Computed values

monoclinic P21/c ZrO2 doped with 6.25% Ce on the cation sites, epitaxially strained to the (001) plane of the polar phase at -2% biaxial strain, in its own lowest-energy orientation, single Zr30Ce2O64 SQS / r2SCAN meta-GGA (remark: not checked against measurements) / total energy relative to the ferroelectric orthorhombic (Pca2_1) film -26.3 meV per formula unit
gaseous TiCl3(OSiMe3)⁻, doublet, anion of: trichloro(trimethylsiloxo)titanium / ωB97X-D3(BJ) / shortest central atom–ligand distance d(Ti–Cl) 2.304 Å / maximum Ti–Cl distance (central atom to ligand) 2.315 Å / internuclear separation R(Ti–O) 1.830 Å / smallest Cl–Ti–Cl bond angle 108 ° / widest angle at titanium between two Ti–Cl bonds 109 ° / narrowest Cl–Ti–O angle 102 °
gas-phase dissociative electron attachment e⁻ + SiCpCl2 → SiCl2 + Cp⁻ / r2SCAN-D4//ωB97X-D3(BJ) (remark: not checked against measurements) / thermochemical threshold at 0 K -0.29 eV
Ge dangling-bond defect (three Si nearest neighbors) near the interface of SiO2 with (001)-oriented relaxed Si0.75Ge0.25, 0.5 Å into the Si0.75Ge0.25 from interface 2, total charge +1, reaction: Ge-H + H on an anion → bare Ge + H2 / r2SCAN + transition-state theory with a kT/h prefactor (remark: one path at one site in one model; the same calculation in HSE06 missed its lab check) / log10(k_forward [s⁻¹]), ZPE included, at 125 °C 10.1 / log10(k_forward [s⁻¹]), ZPE included, at 400 °C 11.5 / log10 k_r (s⁻¹, ZPE-corrected, T = 125 °C) 9.1 / log10 k_r (s⁻¹, ZPE-corrected, T = 400 °C) 10.9
bare Co(0001), surface Co atom (bonded to 12 Co; 1.9 Å below the surface's top heavy atom; one of 16 alike) / PBEsol ΔSCF on r2SCAN+rVV10 geometries (remark: its calibration, in a metal, may not carry over; about the mean of a spin-split line) / Co 2p3/2 BE (vs. E_F, one-point calibration to experiment) 778.43 eV
the gas-phase dissociation dmamp → CH2NMe2 + Me2CO, parent molecule: 1-dimethylamino-2-methyl-2-propoxyl radical / B2GP-PLYP-D3(BJ)//ωB97X-D3(BJ) (remark: not checked against measurements) / bond cleavage energy at 0 K -0.45 eV
a free-standing (011) film of 7 cation layers cut from antipolar orthorhombic (Pbca) HfO2, indexed on a 10.0 × 5.2 × 5.0 Å cell, bare / PBEsol on r2SCAN+rVV10 geometries (remark: not checked against measurements) / γ_surf (mean of both faces) 1.79 J m⁻² / relative energy ΔE referenced to monoclinic P21/c bulk 620.7 meV per cation / energy of the parent bulk crystal relative to the bulk monoclinic (P21/c) phase 42.3 meV per cation / absolute value of the vacuum-level discontinuity across the film 0.00 eV
3C-silicon carbide, missing Si atom, overall spin moment 0 μB when the defect charge is 0, 1 μB when it is -1, metastable arrangement when it is -1 / r2SCAN meta-GGA (remark: the spin is unsure; may be a broken-symmetry spin state; such values missed their lab check) / lattice relaxation energy in charge state 0, starting from the relaxed structure of charge state -1 0.23 eV / Huang-Rhys parameter for charge state 0, from the relaxed geometry of charge state -1 3.4 / effective phonon energy ħΩ in charge state 0, along the 0/-1 configuration coordinate 54 meV / lattice relaxation energy in charge state -1, starting from the relaxed structure of charge state 0 0.23 eV / Huang-Rhys parameter for charge state -1, from the relaxed geometry of charge state 0 3.4 / effective phonon energy ħΩ in charge state -1, along the 0/-1 configuration coordinate 55 meV
single Cu atom on freestanding 1H-WSe2 monolayer with two adjacent Se vacancies in the top Se layer, at the site where it settles coming from above / r2SCAN+rVV10 / Bader charge of Cu -0.02 e / site-projected moment of Cu (Hirshfeld scheme) 0.14 Bohr magnetons / total spin moment M_tot 1 Bohr magnetons / nearest-neighbour Cu–W distance 2.54 Å
an isolated pair of neutral Ge and Zr atoms, lowest electronic state found, relative to the separate atoms / scalar-relativistic r2SCAN (remark: not checked against measurements) / interaction energy at a separation of 0.7 Å 609.7 eV / interaction energy at a separation of 0.8 Å 364.9 eV / interaction energy at a separation of 0.9 Å 230.0 eV
α-cristobalite SiO2(101) with 4.9 single silanols per nm², reaction O-AlMeCl* + H2O → O-AlCl(OH)* + CH4 (co-reactant's ligand exchange; following O-H* + AlMe2Cl → O-AlMeCl* + CH4; the grafted Al is bonded to one O and one OH of the surface), 1.63 nm² cell / transition-state theory on HSE06-D3(BJ)//r2SCAN+rVV10 (remark: r2SCAN+rVV10 missed its lab check on barriers) / log10(rate/s⁻¹) per free site from the gas at 1 Torr, 300 °C 0.7 / log10(rate/s⁻¹) per free site from the gas at 1 Torr, 400 °C 0.7 / log10(k/s⁻¹) from the adsorbed state at 100 °C -2.5 / log10(k/s⁻¹) from the adsorbed state at 200 °C 0.5 / log10(k/s⁻¹) from the adsorbed state at 300 °C 2.4 / log10(k/s⁻¹) from the adsorbed state at 400 °C 3.8
gas-phase EI fragmentation pathway SiH2F + e⁻ → SiH2 + F⁺ + 2e⁻ / r2SCAN-D4//ωB97X-D3(BJ) (remark: not checked against measurements) / thermochemical threshold at 0 K 23.20 eV